First-principles data

## MgZnSe2 (space group I-42d)
MACE-MPA-0 (machine-learned potential) results
heat of formation: -0.98 eV per atom

## monoclinic Al2Hg2SeTe3 (space group C2)
HSE results
remark: doubtful: it includes the strain energy of another functional's geometry
heat of formation: -0.30 eV per atom